Simulation summary

Within DFT-PBE, rhombohedral Nb₂MnCoSb₂ (R3m) is found to have an elastic Debye temperature θ_D of 384.7 K.

Within DFT-PBE, Co4GeSi3 (R3) (+1% biaxial strain in the (0001) plane) is found to have a volume of 11.5 A^3/atom.

Within DFT (r2SCAN), C40 CrSi2 (P6222) (at 4.5 GPa) is found to have a relative volume change of -1.946 %.

orthorhombic Tb₂EuZn₁₁ (Immm) was studied in PBE+U, where its unit-cell edge length a equals 4.451 Å, its cell length b equals 8.836 Å and its unit-cell parameter c equals 13.25 Å.

cubic Pt₂WGa (Fm-3m) was studied in SevenNet-0 (machine-learned potential), where its frequency of the lowest Γ-point optical mode (negative values denote imaginary frequencies) equals -38.73 cm-1.

AgCuSn (I4mm) (at 16 GPa) was studied in PBE+rVV10L, where its volume equals 15.8 A^3/atom.

Within GFN1-xTB (tight binding), AlAs is found to have an energy relative to wurtzite of -0.30 meV per atom.

Ti2Rh5Co2Al5 (P4mm) was studied in SevenNet-l3i5 (machine-learned potential), where its bulk elastic modulus equals 202 GPa.

Within PET-OMat-S (machine-learned potential), trigonal AuCuIn₂Sn₄ (P-3m1) is found to have a volume of 26.5 A^3/atom.

Within GFN1-xTB (tight binding), orthorhombic ordered W₀.₂₅Mo₀.₇₅S₂ (Imm2) (ε_biax = +2.4% in the (010) plane) (remark: doubtful: it relaxed to a cell whose proportions differ from the given one's by over 8%) is found to have a direction-averaged hole mass m_h (harmonic mean) of 0.863 m_e, a strain energy per atom of 12.10 meV per atom and a ⟨σ_∥⟩ (tension positive) of 4.424 GPa.

Within DFT-PBEsol, trigonal Nb₃CN₂ (P-3m1) (ε_biax = +2.4% in the (0001) plane) is found to have an electronic density of states near the Fermi level (within about 0.2 eV) of 0.479 states/eV per atom, a strain energy per atom of 16.57 meV per atom and a ⟨σ_∥⟩ (tension positive) of 10.56 GPa.

Within SevenNet-0 (machine-learned potential), CoFeF4 (Cmmm) is found to have an isotropic shear modulus μ (Hill approximation) of 23.31 GPa and an E_VRH of 64.68 GPa.

Within PBE+D3(BJ), rhombohedral BiNbC₂ (R3m) is found to have an effective mass of electrons of 0.45 m_e.

tetragonal MgScS₂I (I-4m2) was studied in DFT-PBE, where its volume equals 27.6 A^3/atom.

Within DFT-PBEsol, tetragonal Au₃Se₂ (P-42₁m) is found to have a unit-cell edge length a of 6.726 Å, a unit-cell parameter c of 4.819 Å, a ρ of 11.41 g/cc and a ⟨d_NN⟩ of 2.581 Å.

Within DFT-PBE, HfTiZr2S8 (C222) is found to have a ΔH_f of -1.38 eV atom⁻¹.